HSE06 predicts that Ti2VO5(OH) in P21/c, No. 14 has a max. abs. magnetic moment per V atom (within atomic spheres) of 1.51 μ_B.
HSE06 gives RbCoInF6 in C2/c a max. abs. magnetic moment per Co atom (within atomic spheres) of 2.62 μ_B.
HSE06 gives LaCoB5O10 in P21/c, No. 14 a max. abs. magnetic moment per Co atom (within atomic spheres) of 2.65 μ_B.
HSE06 gives Mo2O2(PO4)(P2O7) in C2/c, No. 15 a max. abs. magnetic moment per Mo atom (within atomic spheres) of 0.23 μ_B.
HSE06 gives CoFe3(PO4)4 in Pm, No. 6 a max. abs. magnetic moment per Fe atom (within atomic spheres) of 4.02 μ_B, a max. abs. magnetic moment per Co atom (within atomic spheres) of 3.06 μ_B and a max. abs. magnetic moment per O atom (within atomic spheres) of 0.15 μ_B.
HSE06 predicts that Ba2SrBiO6 in R-3, No. 148 has a max. abs. magnetic moment per O atom (within atomic spheres) of 0.17 μ_B.
HSE06 predicts that Ag2VF6 in P21/c, No. 14 has a max. abs. magnetic moment per V atom (within atomic spheres) of 0.77 μ_B.
HSE06 gives Ba2CuO3 in Immm, No. 71 a max. abs. magnetic moment per Cu atom (within atomic spheres) of 0.61 μ_B.
HSE06 gives NiSbO2 in R-3m, No. 166 a max. abs. magnetic moment per Ni atom (within atomic spheres) of 1.69 μ_B.
HSE06 gives Ba2MnO3F in P4/nmm, No. 129 a max. abs. magnetic moment per Mn atom (within atomic spheres) of 3.33 μ_B and a max. abs. magnetic moment per O atom (within atomic spheres) of 0.14 μ_B.
HSE06 gives Ba2MnNbO6 in C2/c, No. 15 a max. abs. magnetic moment per Mn atom (within atomic spheres) of 3.38 μ_B.
HSE06 gives MnGa2WO8 in Cmmm, No. 65 a max. abs. magnetic moment per Mn atom (within atomic spheres) of 2.61 μ_B.
HSE06 predicts that Fr2AgCoF6 in Immm, No. 71 has a max. abs. magnetic moment per Co atom (within atomic spheres) of 3.20 μ_B and a max. abs. magnetic moment per F atom (within atomic spheres) of 0.11 μ_B.
HSE06 gives CsRb2CdF6 in P-1, No. 2 a max. abs. magnetic moment per F atom (within atomic spheres) of 0.24 μ_B and a max. abs. magnetic moment per Cd atom (within atomic spheres) of 0.22 μ_B.
HSE06 predicts that Cs2NaCoF6 in C2/m, No. 12 has a max. abs. magnetic moment per Co atom (within atomic spheres) of 3.23 μ_B and a max. abs. magnetic moment per F atom (within atomic spheres) of 0.11 μ_B.
HSE06 predicts that KCu2InCl8 in P-1, No. 2 has a max. abs. magnetic moment per Cu atom (within atomic spheres) of 0.66 μ_B and a max. abs. magnetic moment per Cl atom (within atomic spheres) of 0.15 μ_B.
HSE06 gives Ac2ZnRhO6 in P21/c a max. abs. magnetic moment per Rh atom (within atomic spheres) of 0.58 μ_B.
HSE06 predicts that Fr2NiBr5 in I4mm has a max. abs. magnetic moment per Ni atom (within atomic spheres) of 1.21 μ_B.
HSE06 predicts that LaNiB3O7 in Cmme, No. 67 has a max. abs. magnetic moment per Ni atom (within atomic spheres) of 1.69 μ_B.
HSE06 gives C12H16Br2CuN4O4 in P21/c, No. 14 a max. abs. magnetic moment per Cu atom (within atomic spheres) of 0.76 μ_B.
HSE06 gives CaCuMg30O32 in P4/mmm, No. 123 a max. abs. magnetic moment per Cu atom (within atomic spheres) of 0.75 μ_B.
HSE06 gives Cs2RbCrO4 in C2, No. 5 a max. abs. magnetic moment per Cr atom (within atomic spheres) of 0.78 μ_B.
HSE06 gives barium chromate(V) in Cc, No. 9 a max. abs. magnetic moment per Cr atom (within atomic spheres) of 0.77 μ_B.
HSE06 gives CrSiO3 in C2/c, No. 15 a max. abs. magnetic moment per Cr atom (within atomic spheres) of 3.16 μ_B.
HSE06 predicts that MnP4O11 in P21/c has a max. abs. magnetic moment per Mn atom (within atomic spheres) of 4.29 μ_B.
HSE06 gives NiGaTe2 in I-42d a max. abs. magnetic moment per Ni atom (within atomic spheres) of 0.91 μ_B.
HSE06 gives Cu2MnV3(PO4)6 in P1, No. 1 a max. abs. magnetic moment per Mn atom (within atomic spheres) of 3.29 μ_B, a max. abs. magnetic moment per V atom (within atomic spheres) of 1.35 μ_B and a max. abs. magnetic moment per Cu atom (within atomic spheres) of 0.81 μ_B.
HSE06 gives TlCoScCl6 in C2, No. 5 a max. abs. magnetic moment per Co atom (within atomic spheres) of 2.69 μ_B.
HSE06 predicts that Sr2AgMoO6 in P21/c has a max. abs. magnetic moment per Ag atom (within atomic spheres) of 0.47 μ_B and a max. abs. magnetic moment per O atom (within atomic spheres) of 0.11 μ_B.
HSE06 predicts that Cs3RuO3 in Cmcm, No. 63 has a max. abs. magnetic moment per Ru atom (within atomic spheres) of 0.50 μ_B and a max. abs. magnetic moment per O atom (within atomic spheres) of 0.12 μ_B.
HSE06 predicts that Ba2CeCo2O6 in C2/m has a max. abs. magnetic moment per Co atom (within atomic spheres) of 2.40 μ_B and a max. abs. magnetic moment per O atom (within atomic spheres) of 0.11 μ_B.
HSE06 predicts that K2Mn(SO4)F3 in P21/c has a max. abs. magnetic moment per Mn atom (within atomic spheres) of 3.27 μ_B.